Computed values

Nb3AlC2 [P63/mmc], (0001) biaxial strain, ε = +1% by r2SCAN -> lattice constant a 3.147 Å, lattice constant c 19.05 Å, density 6.701 g/cm³, mean distance to the nearest neighbour 2.312 Å, shortest distance from C to its first shell of neighbours 2.188 Å, longest distance from C to its first shell of neighbours 2.244 Å
rhenium selenide sulfide, isolated sheet by r2SCAN (remark: doubtful: it includes the strain energy of another functional's geometry) -> formation energy -0.26 eV/atom
BaCl2 [Pnma], on the lattice of BaBr2 by HSE06@PBE -> theoretical band gap 6.55 eV
Fe2PtNi [Pmmm], +4.5% biaxial strain in (010), no Poisson relaxation by LDA -> density of states within about 0.2 eV of the Fermi level 0.790 states/eV per atom, mean Fermi velocity 3.499 10⁵ m/s, spin polarisation near the Fermi level -58.59 %, largest spin moment on one atom 2.805 μB
stannite Cu2HgSnSe4 by r2SCAN -> formation energy -0.33 eV/atom
Li7AgO4 [P-43m], lattice fixed to that of NaLi7O4 by PBE+D3(BJ) -> hole mass (harmonic mean over directions) 1.803 m_e
Zn2SSe [P3m1] by Stillinger-Weber (force field) -> elastic constant C44 35.41 GPa, Poisson's ratio (Hill average) 0.320, longitudinal speed of sound in a polycrystal 5.255 km/s, transverse speed of sound in a polycrystal 2.706 km/s, elastic Debye temperature 324.9 K
W3TaS4Se4 [P-6m2], lattice fixed to that of W3VS4Se4 by PBE+D3(BJ) -> mean distance to the nearest neighbour 2.478 Å, mean distance from the Ta site to its 6 nearest neighbours 2.446 Å